DFT results

## Mn3Cu4As3 in Cmcm
r2SCAN+rVV10 results
largest atomic magnetic moment: 3.90 Bohr magnetons
saturation magnetization: 0.00 T
absolute DOS spin polarization at E$_F$: 0.0 %
lowest energy among non-FM spin configurations, referenced to FM: -156 meV per magnetic atom

## UBN in Cmcm, spin polarization neglected
r2SCAN results
ΔH$_f$: -1.1 eV atom⁻¹